Task: estimate the r²SCAN+rVV10 result for Pt (111) on top of Sn-terminated 211 MAX-structured Ti2SnC (0001) (remark: this method failed its lab check).
Answer: work of separation W_sep 3.57 J/m², work of adhesion (lesser of the work of separation and twice the metal surface energy) 3.57 J/m² and Young contact angle θ_Y 45 degrees

Task: estimate the r²SCAN+rVV10 result for R-3m PtCoO2(01-12) on P63/m Nb3S4(10-10).
Answer: work of separation W_sep 1.58 J/m², minimum atom–atom distance between film and substrate 2.07 Å and junction contact potential 1.62 eV

Task: estimate the r²SCAN with HSE06 band edges result for the AlN (10-10)/ScNiGa2 interface (remark: this method failed its lab check).
Answer: n-SBH 1.97 eV and p-SBH 3.63 eV

Task: estimate the r²SCAN with HSE06 band edges result for La2Ni3 on AlGaAs2(001) (remark: this method failed its lab check).
Answer: n-SBH 0.39 eV and p-SBH 1.35 eV

Task: estimate the a dielectric-dependent hybrid + spin-orbit coupling result for the Bi0.5La0.5YO3/LaInO3 interface, (001) orientation, at the in-plane lattice constant of LaInO3 (remark: this method failed a lab check: barrier for electrons).
Answer: conduction-band offset (second layer minus the first layer) 0.085 eV

Q: What does r²SCAN+rVV10 give for P-6m2 MoC(10-10) on P41212 TeO2(101) (remark: this method failed a lab check: work of separation)?
A: The work of separation W_sep is 0.64 J/m².

Task: estimate the r²SCAN with HSE06 band edges result for the Si (111)/BaSi interface, with Se segregated at the interface (remark: this method failed its lab check).
Answer: n-SBH 0.58 eV and p-SBH 0.54 eV

Q: What does r²SCAN+rVV10 give for the SrNiF6 (10-10) [R-3m]/CuSbS2 (001) [Pnma] interface?
A: The work of separation W_sep is 0.82 J/m², the minimum atom–atom distance between film and substrate is 2.09 Å and the dipole-induced potential shift at the interface is 3.09 eV.

Q: What does r²SCAN+rVV10 with HSE06 band edges give for PdS2 monolayer supported on Ti3C2Cl2 (remark: this method failed a lab check: a barrier's change between two contacts, against spectra)?
A: The n-SBH is 0.624 eV and the p-SBH is 1.613 eV.

Task: estimate the r²SCAN+rVV10 with HSE06 band edges result for a Nd2O2Se (01-11) [P-3m1]/CsH (100) [Fm-3m] heterostructure (remark: 4f levels left out).
Answer: valence-band offset (film minus the substrate) 0.09 eV and conduction-band offset (film minus the substrate) -0.15 eV

Q: What does r²SCAN with HSE06 band edges give for the AlGaN2 (0001)/PtTe interface (remark: this method failed its lab check)?
A: The n-SBH is 1.18 eV and the p-SBH is 3.01 eV.

Task: estimate the r²SCAN+rVV10 result for Sc(0001) on Sc-ended ScB2(0001) (aluminium diboride structure).
Answer: work of separation W_sep 2.79 J/m², work of adhesion (lesser of the work of separation and twice the metal surface energy) 2.79 J/m² and interfacial distance 2.89 Å

Q: What does HSE06 + spin-orbit coupling give for the Ge/AlP0.8125As0.1875 interface, (110) orientation, at the in-plane lattice constant of Si0.0625Ge0.9375?
A: The valence-band offset (first layer minus the second layer) is 1.536 eV, the theoretical E_g(first layer) is 0.698 eV and the theoretical E_g(second layer) is 2.014 eV.

Q: What does r²SCAN with HSE06 band edges give for the Ge (111)/HfSn interface (remark: this method failed its lab check)?
A: The n-SBH is 0.49 eV and the p-SBH is 0.16 eV.

Task: estimate the r²SCAN+rVV10 with HSE06 band edges result for P6/mmm HfB2(0001) on P63/mmc InSe(0001) (remark: this method failed a lab check: a barrier's change between two metals on one substrate).
Answer: n-SBH 0.54 eV and p-SBH 0.58 eV

Task: estimate the DFT (r2SCAN) result for crystalline Os3Zr on amorphous ZrO2 with 4.5 O/nm² between them (remark: a learned potential made the glass).
Answer: vacuum work function of the electrode cleaved from the insulator 4.436 eV and work of separation with slabs frozen at the interface geometry 3.677 J/m²